First-principles data

1. monoclinic HfO2 (P21/c), interstitial Ir, net spin 1 μB at charge 0 and 0 μB at charge -1, in a metastable form at charge 0: HSE06 (remark: one charge is never the lowest (negative U); the host also self-traps holes; such values missed their lab check) luminescence band width at 0 K for capture of a hole by the defect with charge -1 0.46 eV